Relaxed structures from a DFT study of these cases:
- a Ga dangling bond (backed by three N) with added NH2 near the interface of SiO2 on the polar faces of GaN
- a Ga dangling bond (backed by three N) near the interface of SiO2 on the polar faces of GaN

They can include metastable forms and reference structures, such as a clean host or a free molecule. Learned potentials proposed many of the starting structures, and made any amorphous part.

A periodic cell (Ga79H7N76O73Si33, charge +1, net moment 1 μB), relaxed in r2SCAN:
268
Lattice="11.4786 0 0 -0.4415 11.4701 0 0.483 -0.349 25.1699" pbc="T T T"
N 2.284 8.882 0.441
N 8.445 7.238 0.511
N 4.579 11.142 0.6
N 9.363 4.218 0.704
N 6.232 4.917 0.747
N 3.205 5.769 0.72
N 0.1 6.515 0.718
N 5.396 8.043 0.687
N 10.694 9.596 0.829
N 7.707 10.38 0.836
N 1.872 0.494 0.852
N 10.298 1.221 0.908
N 7.178 1.958 0.894
N 0.992 3.506 0.851
N 4.09 2.76 0.966
Ga 4.056 9.379 1.213
Ga 3.705 0.917 1.338
Ga 7.996 5.468 1.264
Ga 1.861 7.095 1.263
Ga 10.236 7.769 1.251
Ga 7.182 8.579 1.322
Ga 1.012 10.124 1.32
Ga 6.744 0.144 1.372
Ga 8.958 2.465 1.429
Ga 2.744 4.033 1.438
Ga 11.104 4.775 1.36
Ga 4.979 6.236 1.371
Ga 0.548 1.74 1.495
Ga 5.862 3.22 1.52
Ga 9.437 10.921 1.488
N 10.23 7.812 3.248
N 4.069 9.352 3.222
N 6.73 0.157 3.338
N 3.662 0.928 3.327
N 11.126 4.762 3.324
N 8.036 5.534 3.26
N 4.962 6.292 3.317
N 1.875 7.082 3.253
N 7.167 8.571 3.28
N 1.002 10.105 3.287
N 0.564 1.717 3.419
N 8.929 2.476 3.385
N 5.847 3.229 3.437
N 2.746 4.017 3.375
N 9.396 10.881 3.416
Ga 3.192 5.81 3.949
Ga 0.098 6.561 3.901
Ga 8.485 7.299 3.931
Ga 5.39 8.085 3.917
Ga 2.328 8.848 3.928
Ga 10.72 9.577 3.941
Ga 1.895 0.417 3.95
Ga 10.267 1.209 4.007
Ga 7.168 1.936 3.998
Ga 4.064 2.716 3.995
Ga 0.979 3.513 3.993
Ga 9.353 4.278 3.954
Ga 6.291 5.034 3.974
Ga 7.611 10.353 3.958
Ga 4.523 11.116 3.95
N 1.879 0.421 5.909
N 7.148 1.952 5.94
N 0.977 3.502 5.932
N 9.349 4.284 5.912
N 6.276 5.041 5.929
N 3.2 5.806 5.907
N 0.102 6.563 5.888
N 8.481 7.317 5.907
N 5.397 8.084 5.9
N 2.328 8.856 5.902
N 10.724 9.595 5.906
N 7.606 10.362 5.919
N 4.521 11.124 5.925
N 10.263 1.204 5.957
N 4.058 2.732 5.953
Ga 3.633 0.933 6.547
Ga 0.572 1.706 6.543
Ga 8.914 2.489 6.519
Ga 2.733 4.032 6.549
Ga 11.125 4.77 6.522
Ga 1.876 7.072 6.52
Ga 10.246 7.828 6.532
Ga 1.001 10.123 6.548
Ga 9.383 10.866 6.517
Ga 6.729 0.168 6.56
Ga 5.838 3.253 6.551
Ga 8.027 5.543 6.574
Ga 4.957 6.308 6.573
Ga 7.157 8.589 6.553
Ga 4.088 9.348 6.568
N 8.894 2.491 8.449
N 6.738 0.178 8.526
N 3.629 0.945 8.509
N 0.585 1.696 8.503
N 5.829 3.265 8.508
N 2.707 4.05 8.497
N 11.121 4.754 8.477
N 8.005 5.543 8.545
N 1.883 7.076 8.477
N 10.233 7.845 8.517
N 7.155 8.602 8.529
N 1.01 10.141 8.533
N 9.394 10.866 8.472
N 4.957 6.305 8.556
N 4.094 9.351 8.56
Ga 10.243 1.224 8.995
Ga 0.111 6.543 9.022
Ga 7.148 1.985 9.133
Ga 4.038 2.768 9.064
Ga 9.347 4.25 9.108
Ga 2.304 8.841 9.136
Ga 10.729 9.637 9.127
Ga 4.524 11.171 9.126
Ga 1.896 0.443 9.209
Ga 0.964 3.483 9.152
Ga 6.246 5.017 9.24
Ga 3.188 5.802 9.189
Ga 8.45 7.318 9.151
Ga 5.425 8.064 9.207
Ga 7.643 10.383 9.156
N 10.212 1.243 10.877
N 0.102 6.559 10.949
N 3.983 2.814 10.955
N 9.333 4.233 11.033
N 7.115 1.992 11.093
N 0.907 3.442 11.14
N 2.325 8.838 11.116
N 7.715 10.405 11.109
N 4.513 11.185 11.119
N 3.17 5.816 11.151
N 8.454 7.32 11.163
N 5.445 8.085 11.242
N 10.786 9.615 11.174
N 1.93 0.453 11.284
N 6.213 5.003 11.269
Ga 10.253 7.811 11.391
Ga 4.097 9.381 11.49
Ga 11.083 4.781 11.616
Ga 6.778 0.199 11.711
Ga 3.745 1.099 11.745
Ga 0.424 1.612 11.668
Ga 8.907 2.458 11.681
Ga 5.717 3.162 11.736
Ga 1.822 7.055 11.69
Ga 9.498 10.983 11.655
Ga 2.682 4.01 11.794
Ga 8.033 5.479 11.767
Ga 7.224 8.672 11.894
Ga 1.075 10.121 11.932
Ga 4.905 6.298 11.968
O 10.979 0.317 13.151
O 4.886 2.073 13.206
H 2.646 3.967 13.321
O 11.044 5.347 13.346
O 9.028 2.038 13.448
O 6.663 -0.106 13.459
O 8.378 5.275 13.513
N 1.298 6.939 13.552
O 7.38 8.971 13.682
O 1.469 9.742 13.672
O 4.822 6.32 13.8
H 0.63 7.564 13.997
H 1.62 6.224 14.209
Si 9.879 0.931 14.256
Si 9.757 5.355 14.321
Si 7.085 10.396 14.41
O 8.525 11.137 14.732
Si 4.98 2.44 14.815
O 3.207 8.06 14.846
O 6.134 3.599 14.887
Si 2.426 9.495 14.944
O 3.578 10.635 14.942
Si 4.005 6.666 15.148
O 9.783 6.73 15.219
O 3.519 2.954 15.295
O 9.928 4.122 15.326
O 2.826 5.514 15.362
O 10.694 1.605 15.478
O 6.125 10.271 15.726
O 5.405 1.208 15.757
O 0.959 3.557 15.764
Si 2.503 4.02 15.963
O 7.502 5.754 16.004
Si 4.746 11.088 15.993
Si 10.906 3.102 16.083
Si 6.864 4.249 16.195
O 1.581 9.488 16.302
Si 8.665 6.859 16.394
O 4.855 6.795 16.542
O 8.31 8.44 16.6
O 7.897 3.178 16.817
O 10.559 9.848 16.86
O 5.668 4.442 17.279
O 2.725 4.085 17.529
Si 0.546 9.569 17.525
Si 9.076 9.587 17.48
O 4.2 10.789 17.481
O 10.395 3.118 17.633
O 8.151 10.904 17.689
O 9.225 6.389 17.842
Si 5.348 5.925 17.86
Si 8.834 3.093 18.15
O 0.57 8.157 18.336
O 0.986 10.791 18.508
O 6.698 6.409 18.654
O 8.541 1.731 18.945
Si 2.82 4.857 18.931
O 4.138 5.813 18.919
Si 4.868 -0.211 19.023
Si 8.016 0.211 19.018
Si 8.227 5.932 19.047
O 9.416 9.114 18.998
O 6.427 0.163 19.125
O 8.415 4.32 19.133
O 1.522 5.787 19.165
O 4.029 1.153 19.288
Si 1.039 7.264 19.613
Si 1.211 -0.15 20.038
O 2.944 3.651 19.971
O 4.003 10.028 20.008
O 1.673 1.384 20.274
Si 3.151 2.088 20.294
O 2.309 7.999 20.283
Si 9.472 10.041 20.34
O 8.666 6.607 20.438
O 8.139 10.944 20.352
O 10.692 11.101 20.392
O 11.292 7.051 20.669
Si 2.864 9.36 20.961
O 1.647 10.423 21.051
Si 9.832 7.323 21.305
O 9.598 8.917 21.476
O 3.959 2.192 21.682
O 5.353 0.048 22.326
O 3.245 8.96 22.495
Si 4.837 1.481 22.814
O 9.673 6.739 22.834
O 5.743 8.972 23.398
O 4.908 4.479 23.514
O 11.066 4.591 23.548
O 1.109 7.668 23.51
O 6.046 2.248 23.584
O 9.759 2.244 23.626
O 8.355 4.433 23.634
O 2.317 5.065 23.56
O 1.116 1.22 23.733
O 6.975 6.581 23.655
O 7.784 -0.228 23.802
O 4.275 6.925 23.798
Si 2.27 8.726 23.789
O 8.339 8.655 23.804
Ga 5.599 10.708 23.772
O 9.912 10.676 23.822
Ga 0.75 5.917 23.923
Si 8.531 7.069 23.934
O 1.614 10.222 23.879
O 3.701 1.033 23.957
Si 9.782 3.785 24.047
Ga 6.596 4.021 23.963
Ga 10.85 0.917 24.099
Si 3.767 5.402 24.089
Si 5.733 7.574 24.083
Si 8.444 10.188 24.231
Si 2.3 0.3 24.259
H 7.63 1.58 25.037
H 1.486 3.106 24.996
H 11.124 9.369 24.981
H 4.652 2.442 25.12

A periodic cell (Ga79H7N76O73Si33, charge +2), relaxed in r2SCAN:
268
Lattice="11.4786 0 0 -0.4415 11.4701 0 0.483 -0.349 25.1699" pbc="T T T"
N 2.28 8.883 0.446
N 8.439 7.241 0.518
N 4.572 11.145 0.605
N 9.358 4.221 0.712
N 3.199 5.771 0.726
N 0.095 6.518 0.725
N 5.389 8.045 0.694
N 6.226 4.919 0.754
N 10.689 9.599 0.834
N 7.701 10.382 0.843
N 1.867 0.497 0.855
N 10.292 1.225 0.915
N 7.172 1.962 0.9
N 0.987 3.509 0.858
N 4.084 2.763 0.973
Ga 4.05 9.382 1.214
Ga 3.699 0.92 1.339
Ga 7.989 5.471 1.266
Ga 1.856 7.098 1.265
Ga 10.23 7.772 1.253
Ga 7.174 8.582 1.325
Ga 1.007 10.127 1.319
Ga 6.737 0.147 1.372
Ga 8.952 2.468 1.43
Ga 2.738 4.036 1.443
Ga 11.098 4.778 1.363
Ga 4.973 6.238 1.374
Ga 0.542 1.743 1.497
Ga 5.855 3.223 1.524
Ga 9.432 10.924 1.489
N 4.061 9.355 3.228
N 6.722 0.16 3.343
N 3.655 0.931 3.333
N 11.12 4.765 3.333
N 8.029 5.536 3.268
N 4.954 6.294 3.324
N 1.869 7.084 3.262
N 10.224 7.815 3.256
N 7.158 8.573 3.287
N 0.996 10.108 3.292
N 0.559 1.72 3.425
N 8.922 2.479 3.392
N 5.839 3.231 3.445
N 2.74 4.019 3.384
N 9.39 10.883 3.422
Ga 0.093 6.563 3.902
Ga 8.478 7.302 3.931
Ga 5.38 8.087 3.917
Ga 2.321 8.85 3.928
Ga 10.715 9.58 3.939
Ga 1.889 0.419 3.95
Ga 10.261 1.213 4.005
Ga 7.16 1.938 3.998
Ga 4.057 2.718 3.996
Ga 0.973 3.516 3.996
Ga 9.347 4.28 3.954
Ga 6.283 5.037 3.975
Ga 3.185 5.813 3.953
Ga 7.604 10.356 3.953
Ga 4.515 11.117 3.95
N 1.872 0.422 5.916
N 7.141 1.955 5.946
N 0.97 3.504 5.944
N 9.344 4.285 5.92
N 6.267 5.043 5.938
N 3.192 5.808 5.919
N 0.096 6.564 5.901
N 8.473 7.32 5.915
N 5.384 8.085 5.907
N 2.319 8.855 5.911
N 10.718 9.599 5.913
N 7.597 10.366 5.919
N 4.511 11.124 5.933
N 10.257 1.208 5.962
N 4.051 2.734 5.962
Ga 3.625 0.934 6.547
Ga 0.566 1.705 6.54
Ga 8.906 2.489 6.515
Ga 5.831 3.254 6.55
Ga 2.728 4.034 6.55
Ga 11.118 4.771 6.522
Ga 1.87 7.074 6.524
Ga 10.239 7.833 6.524
Ga 7.144 8.595 6.542
Ga 0.997 10.125 6.546
Ga 9.373 10.87 6.508
Ga 6.72 0.17 6.555
Ga 8.019 5.543 6.567
Ga 4.949 6.309 6.576
Ga 4.076 9.349 6.57
N 6.726 0.179 8.527
N 3.621 0.946 8.516
N 0.58 1.694 8.512
N 8.887 2.493 8.454
N 5.824 3.267 8.516
N 2.703 4.053 8.51
N 11.116 4.755 8.496
N 1.874 7.075 8.497
N 10.225 7.853 8.524
N 7.135 8.609 8.52
N 1.008 10.14 8.542
N 9.382 10.874 8.468
N 8 5.54 8.55
N 4.947 6.303 8.574
N 4.077 9.349 8.576
Ga 10.236 1.226 8.992
Ga 0.1 6.551 9.007
Ga 7.14 1.982 9.128
Ga 4.034 2.767 9.063
Ga 0.966 3.477 9.141
Ga 9.338 4.246 9.098
Ga 8.43 7.328 9.118
Ga 10.721 9.654 9.109
Ga 7.631 10.387 9.145
Ga 4.515 11.169 9.123
Ga 1.891 0.441 9.211
Ga 6.242 5.017 9.237
Ga 3.179 5.801 9.201
Ga 5.413 8.067 9.207
Ga 2.292 8.838 9.152
N 10.208 1.248 10.878
N 3.984 2.813 10.959
N 0.07 6.574 10.961
N 7.115 1.99 11.092
N 9.343 4.233 11.055
N 8.427 7.338 11.12
N 7.703 10.409 11.1
N 4.5 11.178 11.12
N 0.905 3.443 11.159
N 3.153 5.81 11.188
N 5.431 8.084 11.248
N 2.304 8.816 11.162
N 10.774 9.634 11.162
N 1.924 0.447 11.306
N 6.229 5.004 11.294
Ga 10.211 7.853 11.334
Ga 11.095 4.791 11.524
Ga 4.085 9.377 11.502
Ga 9.479 10.988 11.647
Ga 6.766 0.195 11.706
Ga 3.743 1.094 11.741
Ga 0.416 1.6 11.679
Ga 8.902 2.443 11.685
Ga 5.722 3.158 11.734
Ga 8.048 5.512 11.729
Ga 1.79 7.034 11.709
Ga 2.692 3.991 11.809
Ga 7.208 8.68 11.881
Ga 4.907 6.301 11.973
Ga 1.049 10.116 11.955
O 10.964 0.317 13.153
O 4.913 2.069 13.195
H 2.624 3.917 13.335
O 6.651 -0.15 13.447
O 8.69 5.488 13.416
O 11.329 5.587 13.424
O 9.016 2.041 13.458
N 0.927 6.536 13.611
O 7.408 8.947 13.67
O 1.372 9.644 13.691
O 4.854 6.291 13.807
H 0.522 7.356 14.076
Si 9.861 0.921 14.259
H 1.58 6.084 14.286
Si 9.898 5.485 14.412
Si 7.081 10.364 14.403
O 3.106 7.971 14.74
O 8.508 11.128 14.731
Si 5.041 2.42 14.801
O 6.207 3.579 14.853
Si 2.386 9.434 14.931
O 3.562 10.556 14.92
Si 3.988 6.646 15.119
O 10.102 4.123 15.18
O 3.6 2.956 15.31
O 2.807 5.483 15.316
O 9.946 6.791 15.351
O 10.676 1.588 15.488
O 5.425 1.157 15.713
O 6.109 10.215 15.708
O 1.028 3.476 15.754
O 7.611 5.768 15.915
Si 2.554 3.989 15.965
Si 4.733 11.041 15.97
Si 10.963 3.074 16.067
Si 6.919 4.278 16.148
O 1.601 9.428 16.32
Si 8.707 6.896 16.435
O 4.822 6.808 16.518
O 8.326 8.463 16.593
O 7.973 3.229 16.762
O 10.58 9.854 16.853
O 5.717 4.489 17.214
O 2.757 4.116 17.523
Si 0.557 9.554 17.537
Si 9.095 9.617 17.475
O 4.193 10.781 17.465
O 10.422 3.184 17.595
O 8.165 10.928 17.662
Si 5.354 5.948 17.835
O 9.239 6.404 17.872
Si 8.861 3.123 18.128
O 0.552 8.145 18.347
O 1.004 10.78 18.506
O 6.715 6.437 18.606
O 8.562 1.752 18.895
Si 2.84 4.869 18.94
O 4.169 5.812 18.913
Si 4.876 -0.21 19.008
Si 8.026 0.232 18.993
O 9.416 9.133 18.989
O 6.436 0.176 19.085
O 8.412 4.332 19.117
Si 8.223 5.946 19.063
O 1.543 5.796 19.176
O 4.04 1.156 19.273
Si 1.039 7.267 19.63
Si 1.225 -0.144 20.034
O 2.965 3.652 19.961
O 4.018 10.032 19.999
O 1.679 1.395 20.247
Si 3.162 2.087 20.286
O 2.305 8.018 20.283
Si 9.476 10.057 20.336
O 8.151 10.975 20.329
O 10.706 11.104 20.384
O 8.651 6.616 20.452
O 11.284 7.047 20.675
Si 2.877 9.374 20.963
O 1.669 10.447 21.052
Si 9.827 7.333 21.317
O 9.591 8.929 21.468
O 3.962 2.189 21.676
O 5.347 0.048 22.329
O 3.248 8.964 22.495
Si 4.834 1.482 22.818
O 9.669 6.748 22.841
O 5.739 8.973 23.404
O 4.903 4.482 23.518
O 1.11 7.669 23.509
O 9.752 2.248 23.634
O 6.043 2.251 23.587
O 8.35 4.44 23.642
O 11.059 4.597 23.554
O 2.312 5.063 23.566
O 1.11 1.222 23.736
O 6.968 6.584 23.661
O 7.777 -0.224 23.809
O 4.267 6.928 23.804
Si 2.271 8.728 23.79
O 8.334 8.659 23.808
Ga 5.594 10.71 23.775
O 9.906 10.679 23.828
Ga 0.747 5.92 23.927
Si 8.523 7.072 23.941
O 1.614 10.223 23.881
O 3.695 1.04 23.959
Ga 6.591 4.024 23.967
Ga 10.844 0.921 24.104
Si 9.776 3.79 24.052
Si 3.761 5.403 24.094
Si 5.726 7.576 24.088
Si 8.438 10.191 24.237
Si 2.296 0.303 24.26
H 7.624 1.584 25.043
H 1.481 3.111 25.003
H 11.118 9.371 24.986
H 4.644 2.446 25.127

A periodic cell (Ga79H7N76O73Si33, charge +2), relaxed in r2SCAN:
268
Lattice="11.4786 0 0 -0.4415 11.4701 0 0.483 -0.349 25.1699" pbc="T T T"
N 8.431 7.253 0.509
N 2.268 8.897 0.452
N 4.563 11.161 0.601
N 9.351 4.234 0.707
N 3.192 5.783 0.727
N 0.089 6.529 0.725
N 5.38 8.059 0.694
N 1.863 0.515 0.849
N 6.216 4.932 0.752
N 10.681 9.614 0.828
N 7.692 10.395 0.832
N 10.285 1.237 0.91
N 7.164 1.975 0.897
N 0.981 3.522 0.856
N 4.08 2.774 0.969
Ga 10.223 7.787 1.248
Ga 4.044 9.397 1.217
Ga 3.693 0.934 1.344
Ga 7.982 5.484 1.263
Ga 1.85 7.11 1.27
Ga 7.168 8.595 1.322
Ga 0.997 10.146 1.322
Ga 6.731 0.159 1.37
Ga 8.945 2.481 1.429
Ga 2.734 4.047 1.442
Ga 11.091 4.789 1.363
Ga 4.966 6.253 1.377
Ga 0.535 1.756 1.495
Ga 5.849 3.237 1.527
Ga 9.421 10.937 1.485
N 10.221 7.829 3.245
N 4.063 9.37 3.228
N 6.723 0.172 3.341
N 3.654 0.948 3.336
N 11.117 4.776 3.329
N 8.026 5.552 3.261
N 4.954 6.31 3.328
N 1.869 7.098 3.26
N 7.158 8.588 3.282
N 0.994 10.124 3.287
N 0.556 1.733 3.423
N 8.918 2.491 3.387
N 5.837 3.247 3.448
N 2.74 4.034 3.383
N 9.385 10.896 3.415
Ga 0.088 6.579 3.896
Ga 8.478 7.317 3.929
Ga 5.386 8.104 3.922
Ga 2.321 8.867 3.926
Ga 10.711 9.594 3.936
Ga 1.887 0.432 3.95
Ga 10.256 1.223 4.003
Ga 7.16 1.95 3.997
Ga 4.055 2.736 4.002
Ga 0.973 3.529 3.992
Ga 9.34 4.294 3.951
Ga 6.286 5.054 3.98
Ga 3.184 5.827 3.953
Ga 7.604 10.367 3.961
Ga 4.517 11.132 3.951
N 1.877 0.438 5.913
N 7.143 1.966 5.944
N 0.979 3.518 5.939
N 9.336 4.3 5.912
N 6.275 5.064 5.945
N 3.195 5.823 5.921
N 0.097 6.578 5.882
N 8.48 7.336 5.902
N 5.401 8.103 5.915
N 2.326 8.875 5.902
N 10.72 9.613 5.899
N 7.603 10.374 5.928
N 4.52 11.142 5.931
N 10.256 1.218 5.957
N 4.053 2.755 5.976
Ga 3.632 0.945 6.54
Ga 0.563 1.718 6.527
Ga 8.909 2.503 6.514
Ga 5.845 3.272 6.545
Ga 11.114 4.787 6.501
Ga 1.864 7.095 6.51
Ga 10.242 7.848 6.528
Ga 0.993 10.136 6.543
Ga 9.382 10.877 6.521
Ga 6.73 0.182 6.561
Ga 2.728 4.056 6.556
Ga 8.031 5.576 6.583
Ga 4.953 6.33 6.573
Ga 7.168 8.6 6.57
Ga 4.085 9.365 6.567
N 8.89 2.5 8.448
N 6.741 0.193 8.536
N 3.636 0.962 8.515
N 0.577 1.708 8.495
N 5.843 3.289 8.517
N 11.107 4.753 8.451
N 1.868 7.105 8.47
N 10.245 7.861 8.493
N 1.007 10.157 8.525
N 9.4 10.873 8.479
N 2.706 4.081 8.557
N 8.017 5.585 8.563
N 4.947 6.33 8.575
N 7.184 8.605 8.558
N 4.099 9.369 8.567
Ga 10.235 1.228 8.991
Ga 4.063 2.775 9.021
Ga 0.088 6.548 9.015
Ga 7.156 1.994 9.135
Ga 0.925 3.49 9.101
Ga 9.338 4.264 9.096
Ga 2.3 8.866 9.13
Ga 4.534 11.181 9.125
Ga 1.888 0.456 9.182
Ga 6.262 5.054 9.223
Ga 3.169 5.883 9.173
Ga 8.518 7.35 9.228
Ga 5.445 8.093 9.203
Ga 10.732 9.626 9.154
Ga 7.65 10.396 9.159
N 10.211 1.265 10.877
N 0.089 6.485 10.887
N 4.012 2.829 10.96
N 9.324 4.231 11.017
N 7.11 2.004 11.115
N 2.328 8.862 11.109
N 7.716 10.427 11.124
N 4.526 11.2 11.14
N 1.937 0.489 11.236
N 0.917 3.431 11.186
N 8.556 7.351 11.246
N 5.463 8.111 11.233
N 10.807 9.643 11.156
N 6.219 5.042 11.252
N 3.119 5.895 11.262
Ga 2.67 4.071 11.395
Ga 4.097 9.387 11.486
Ga 11.061 4.782 11.61
Ga 9.519 10.985 11.612
Ga 6.787 0.205 11.736
Ga 3.725 1.086 11.703
Ga 0.42 1.594 11.692
Ga 8.913 2.475 11.689
Ga 5.753 3.213 11.696
Ga 10.409 7.812 11.732
Ga 8.059 5.514 11.761
Ga 1.671 7.154 11.769
Ga 7.265 8.672 11.889
Ga 1.087 10.166 11.892
Ga 4.934 6.348 11.952
O 11.079 0.397 13.14
O 4.757 2.122 13.244
N 0.302 7.659 13.178
O 11.032 5.083 13.406
O 6.712 0.018 13.518
O 9.074 2.056 13.459
O 8.332 5.144 13.502
O 1.626 10.025 13.644
H 0.129 6.817 13.723
O 7.3 9.005 13.678
O 4.928 6.35 13.778
H 0.424 8.438 13.814
Si 9.94 0.941 14.233
Si 9.707 5.224 14.315
Si 7.135 10.443 14.398
O 3.026 7.929 14.644
O 8.627 11.097 14.639
Si 5.046 2.352 14.811
O 6.072 3.576 14.941
Si 2.47 9.456 14.887
O 2.85 5.331 14.977
Si 3.938 6.624 15.008
O 3.767 10.419 14.967
O 9.735 6.637 15.169
O 9.819 4.068 15.416
O 10.681 1.569 15.529
O 3.425 2.8 15.502
O 5.287 1.146 15.817
O 0.886 3.52 15.802
O 6.281 10.349 15.789
Si 2.349 4.146 15.925
O 7.437 5.763 15.996
Si 4.825 10.981 16.049
H 3.265 2.088 16.148
Si 10.814 3.061 16.145
Si 6.816 4.269 16.242
O 1.631 9.451 16.254
Si 8.653 6.839 16.363
O 4.66 6.755 16.48
O 8.361 8.435 16.573
O 10.621 9.809 16.843
O 7.814 3.176 16.872
O 5.588 4.475 17.283
O 2.664 4.419 17.424
Si 0.608 9.517 17.498
Si 9.135 9.572 17.469
O 4.239 10.682 17.511
O 10.331 3.097 17.695
O 8.252 10.922 17.688
Si 5.279 5.98 17.824
O 9.191 6.358 17.815
Si 8.762 3.106 18.206
O 0.624 8.1 18.304
O 1.063 10.735 18.482
O 6.655 6.472 18.57
Si 2.829 4.93 18.949
Si 8.06 0.19 19.018
O 8.482 1.742 18.988
O 4.128 5.902 18.951
Si 8.168 5.969 19.026
O 9.457 9.095 18.988
O 6.474 0.067 19.1
Si 4.477 11.169 19.053
O 8.327 4.353 19.153
O 4.082 1.077 19.263
O 1.512 5.763 19.316
Si 1.015 7.267 19.654
O 3.047 3.582 19.761
Si 1.263 -0.159 19.998
O 4.056 9.953 20.041
O 1.702 1.392 20.166
Si 3.198 2.051 20.231
O 2.258 8.026 20.332
Si 9.515 10.033 20.328
O 10.748 11.075 20.346
O 8.599 6.662 20.407
O 8.192 10.945 20.351
O 11.23 7.058 20.648
Si 2.879 9.361 21.001
O 1.722 10.491 21.051
Si 9.779 7.333 21.3
O 9.599 8.931 21.481
O 3.958 2.208 21.635
O 5.324 0.061 22.319
O 3.242 8.965 22.53
Si 4.817 1.502 22.8
O 9.622 6.732 22.813
O 5.731 8.988 23.405
O 4.887 4.488 23.515
O 11.045 4.617 23.548
O 1.09 7.685 23.517
O 6.03 2.265 23.564
O 9.745 2.263 23.625
O 8.336 4.448 23.642
O 2.304 5.079 23.56
O 1.095 1.235 23.728
O 6.95 6.594 23.661
O 7.765 -0.213 23.796
O 4.258 6.938 23.807
Si 2.251 8.739 23.814
O 8.329 8.667 23.798
Ga 5.58 10.726 23.769
O 9.894 10.693 23.818
O 3.673 1.072 23.935
Ga 0.739 5.931 23.933
Si 8.505 7.08 23.935
O 1.601 10.239 23.88
Si 9.766 3.803 24.049
Ga 6.578 4.036 23.966
Ga 10.831 0.934 24.102
Si 3.752 5.414 24.096
Si 5.713 7.591 24.091
Si 8.427 10.202 24.226
Si 2.284 0.321 24.254
H 7.616 1.599 25.04
H 1.476 3.123 25.001
H 11.111 9.388 24.98
H 4.639 2.454 25.122
